Calculated properties

Q: What does transition-state theory on HSE06-D3(BJ)//r²SCAN+rVV10 give for the reaction HfCl4 → HfCl3* + Cl* at a full inhibitor layer of aniline (bound by aniline → aniline*; 3.3 per nm²), less one molecule per cell, on a-HfO2 (F coverage: 6.7 nm⁻²) (1.19 nm² supercell, gas pressure 10 Pa) (remark: not checked against measurements; a lower path may exist; from a constrained structure, not a true saddle; one patch of a glass that a learned potential made; the rate leaves out the wait in a deeper state, so may be far too fast; the slab has a lower form; the top may be a constrained point on the way into the layer; the top of the way in, as none of the reaction's own was located; with estimated vibrations)?
A: The common logarithm of the forward reaction rate coefficient (per second, from the adsorbed state) at 250 °C is 7.0.

Task: estimate the transition-state theory on optB88-vdW//r²SCAN+rVV10 result for the reaction O-H* + CoCp(CO)2 → O-Co(CO)2* + CpH (CoCp(CO)2 = dicarbonyl(cyclopentadienyl)cobalt) at a full inhibitor layer of acetic acid (bound by AcOH + OH* → C2H3O2* + H2O; 3.4 per nm²), less one molecule per cell, on amorphous SiO2 surface with an OH density of 4.1 nm⁻² (1.45 nm² supercell, gas pressure 10 Pa) (remark: not checked against measurements; one patch of a glass that a learned potential made; the slab has a lower form; with estimated vibrations).
Answer: common logarithm of the forward reaction rate coefficient (per second, from the adsorbed state) at 250 °C -5.5